DFT-r2SCAN gives Mg2Sc2O5 [P2/m] a mean atomic volume of 11.3 A^3/atom.